Simulation summary

formula	symmetry	functional	calculated band gap [eV]
Zn2GeON2	P63mc	HSE06	3.01